Calculated properties

crystal, system, theory, remark, result
the gas-phase protolysis B(CH3)(OH)2 + H2O → B(OH)3 + CH4, -, ωB97M-V//ωB97X-D3(BJ), this method missed its lab check on activation energies, "enthalpy of activation at 298 K (singlet pathway, from separated reactants) 146.8 kJ mol⁻¹"
orthorhombic (Pca2_1) Hf0.5Zr0.5O2(001) ferroelectric capacitor with W(110) electrodes at zero bias, "8 cation planes thick, ordered alloy, bcc W strained to fit the film, abrupt single-domain model, polarization counted from cubic fluorite, polarized from bottom to top, with one added H atom between cation planes 5 and 6 from the bottom, one per 79 Å², neutral cell", RPBE on r2SCAN+rVV10 geometries, not checked against measurements, "ΔEf(added H), H2 reference at 0 K, uncorrected 1.26 eV"
lone Ru adatom at a step of Pd(100) whose edge runs along a close-packed row, -, transition-state theory on PBEsol, "the same calculation in r2SCAN+rVV10 missed its lab check on barriers; the adatom is metastable, as it's lower once it enters or rearranges the surface; the prefactor is assumed, and may be tenfold off", single-path rate of adatom descent at the step via atomic exchange at 25 °C 4.4e+06 s⁻¹; single-path rate of adatom descent at the step via atomic exchange at 100 °C 6.6e+07 s⁻¹; single-path rate of adatom descent at the step via atomic exchange at 250 °C 1.5e+09 s⁻¹; single-path rate of adatom descent at the step via atomic exchange at 400 °C 8.1e+09 s⁻¹
MoO2I2* → MoOI2* + O* on Mo(110) already carrying 10.7 × 10¹⁴ CO/cm², 1.12 nm² cell, harmonic transition-state theory on rev-vdW-DF2, "this method missed its lab check on clean surfaces' barriers; the saddle has no imaginary mode on a rigid slab; may be too fast, as any rise to the separated fragments isn't counted", "log10 of the probability of reaction per impinging gas molecule at 300 °C, provided the layer does not block it 0.0"
4H-carborundum, "complex formed by P at the Si position and vanadium at the Si position, in its lowest form at each charge", DD-r2SCAN, not checked against measurements, "relaxation volume in charge state +1 with the Fermi level at the valence band maximum 1.1 Å^3; relaxation volume for q = +1, EF at the CBM 1.6 Å^3; slope of defect formation energy vs. (001) biaxial tensile strain, charge state +1, Fermi level at VBM -99 meV/%; strain derivative of the defect formation energy for uniaxial stress along [100] (tensile strain positive), charge state +1, EF at the VBM, minimum over defect orientations -63 meV/%; upper limit over orientations of the formation energy vs. tensile strain slope, uniaxial stress along [100], charge +1, Fermi energy at the valence band edge -24 meV/%"
gas-phase silylation W((CH3)3CN)2(N(CH3)2)2 + Si2H6 → W((CH3)3CN)2(N(CH3)2)(SiH3) + SiH3N(CH3)2, -, r2SCAN-D4//ωB97X-D3(BJ), not checked against measurements, "enthalpy of activation at 298 K (singlet pathway, from separated reactants) 72.5 kJ mol⁻¹"
glassy Al2SiO5, "reaction Si-O + HCl → Si-Cl + H-O of one molecule with one Si-O bond, at one 1.61 Å bond picked as typical, with the attacked Si bonded to 4 O, and the leaving O to 2 Si at an angle of 144° to the bond", r2SCAN+rVV10, "barely checked against measurements; a learned potential made the glass; other bonds change too; probably about 0.2 eV too low, to judge by coupled cluster on molecules; the search is unsure in glasses with a metal; includes the molecule's move from another atom, where it may react more easily", ETS − E(lowest state of the molecule beside the bond) 2.77 eV
bare monoclinic HfO2(001), "etch step PF3(g) → F (on 2 Hf) + PF2 (on 1 Hf and 1 O), with the surface's Hf-O parted (PF3 breaking its P-F bond), 1.06 nm² cell", ωB97M-V//r2SCAN+rVV10, "not checked against measurements; the surface is metastable, as it has a lower form", "adsorption energy E_ads prior to reaction, with negative values for exothermic adsorption -0.84 eV; ΔE_rxn (separated reactants → product) -3.27 eV"